formula & space group & system & method & result \\
\hline
wurtzite CdSe & P63mc & +1% biaxial strain in the (10-10) plane, other dimensions held & PBEsol+D3(BJ) & strain-induced change in total energy 2.009 meV per atom; avg. in-plane stress (+ = tension) 1.191 GPa \\
Al3AsSb2 & I-4m2 & +3% uniaxial strain along [001] & PBEsol & strain-induced change in total energy 4.401 meV per atom; uniaxial stress (tension positive) 1.816 GPa \\